DFT results

FeCo₇ in Cmmm / r2SCAN meta-GGA / net magnetization: 1.93 Bohr magnetons per atom
ZrTa₃ in Fm3̄m / r2SCAN meta-GGA / volume: 19.0 Å^3/atom